With r2SCAN, we obtain for an O–O defect pair (O$_\text{i}$–O$_\text{i}$) in hexagonal lanthanum sesquioxide (charge -2, at a 6-fold site of O, C1 symmetry, local vibrational mode: the 6th highest of 6, mostly of atoms other than the defect's O and O) (remark: its lab check passed, but had no case like this; may lie within the host's longitudinal optical band) an ω$_{harm}$ of 564 cm⁻¹ and a harmonic frequency with ¹⁸O replacing ¹⁶O at both O sites of the defect of 562 cm⁻¹.
With RPBE at r²SCAN's lattice, we obtain for Si on Ga's site next to Zn on Ga's site in beta-Ga2O3 [C2/m] (charge +1, at a 4-fold site of Ga, C1 symmetry, local vibrational mode: the highest of 4, mainly a stretch of O-Si) (remark: its lab check passed, but had no case like this) an ω$_{harm}$ of 909 cm⁻¹.
With PBEsol, we obtain for the band of the bend of SiH bonded to three Si (8 modes per cell) at the reacting site before the step Si-H* + Mo(NtBu)2(NMe2)2 → Si-Mo(NtBu)2(NMe2)* + HNMe2 on dimerized Si(100) slab (2×1 reconstruction, one terminal H per dimer atom) (in-plane cell area of 1.2 nm²) an intensity-weighted average harmonic wavenumber of 584 cm⁻¹.
With PBEsol, we obtain for the band of the wag of H bonded to Hf and Si (mixed with the bend of SiH bonded to Hf and two O; bend of OH bonded to two Hf; the higher in wavenumber of 2 such; one mode per cell) at the reacting site after the step O-H* + SiH3(NSi2H6) → O-SiH3* + disilazane on hydroxylated monoclinic HfO2(-111), with 2.3 terminal OH and 2.3 bridging OH per nm² (1.3 nm² cell) (remark: such values missed their lab check in r2SCAN+rVV10; the product may have lower forms) a harmonic vibrational wavenumber ν̃ of 867 cm⁻¹.